First-principles data

Mg2SeTe (I-42d), (110) slab, film 13.1 angstroms in thickness by HISS -> calculated E_g 3.74 eV
LaCoPdP2 (P4/nmm), (110) surface, 4.1 Å film by PBEsol+DMFT -> calculated E_g 0.00 eV
1T-hafnium(IV) telluride (P-3m1), 2D sheet, layer count 1 by r2SCAN -> calculated E_g 0.00 eV
Ti3SiO (Cmcm), (110) surface, 11.9 Å film by HSE06 -> calculated E_g 0.00 eV